Computed values

crystal & space group & system & method & remark & result \\
\hline
Ag5ScF8 & C2 & holes & r2SCAN with spin–orbit coupling & The undoped crystal's own electrons and holes change the coefficient by 10 μV/K or more up to 10¹⁹ per cm³ at 900 K, and the second set's often at heavier doping and lower temperature too. Those values, of which some even have their sign reversed, hang on the gap, and on giving electrons and holes the same relaxation time. r2SCAN usually makes a gap too narrow. HSE06 gives these bands a gap of 2.71 eV; The holes are so heavy that they may hop rather than move in bands, which the calculation assumes & thermoelectric power (TEP) at 600 K with doping of 1e+18 per cubic centimetre 824 μV K⁻¹; thermoelectric power (TEP) at 600 K with doping of 1e+19 per cubic centimetre 626 μV K⁻¹; thermoelectric power (TEP) at 600 K with doping of 1e+20 per cubic centimetre 427 μV K⁻¹; thermoelectric power (TEP) at 600 K with doping of 1e+21 per cubic centimetre 230 μV K⁻¹ \\
β-VO$_{5}$P & - & - & r2SCAN & - & mean force-constant self-term for V 634 N/m; mean force-constant self-term for P 942 N/m; mean force-constant self-term for O 348 N/m \\